First-principles data

TaNb<sub>2</sub>C<sub>3</sub> (#129), (100) facet, d<sub>slab</sub> = 6.3 Å | r2SCAN meta-GGA | mean distance to the nearest neighbour 2.120 Å | distance between the film's outermost nuclei 4.727 Å | shortest distance between two atoms 2.076 Å
MnNi<sub>2</sub>Ga<sub>3</sub> (#123), (110) facet, d<sub>slab</sub> = 5.8 Å | r2SCAN meta-GGA | mean distance to the nearest neighbour 2.482 Å | distance between the film's outermost nuclei 4.535 Å | shortest distance between two atoms 2.368 Å